DFT results

With r2SCAN, with independent particles, we obtain for Mg₃Mn₂Co₇ in R3̄m, no. 166 a film's extinction coefficient k at 365 nm of 2.59 and a film's refractive index n at 365 nm of 1.73. With Boltzmann equation in the hybrid HSE06, we obtain for Tb₂Se₃ (terbium sesquiselenide) in Pnma, no. 62 a share of the lattice thermal conductivity that is tunnelling between modes at 300 K by the Boltzmann equation in HSE06 of 9.03 %, a ratio of the lattice thermal conductivity in HSE06 at 300 K in the best direction to that in the worst of 1.55, a lattice thermal conductivity in HSE06 at 300 K in the worst direction of 1.80 W/(m K), a mean width of the phonons, as a share of their frequency, in HSE06 at 300 K of 1.4 % and a mean lattice thermal conductivity at 300 K by the Boltzmann equation in HSE06 of 2.16 W/(m K).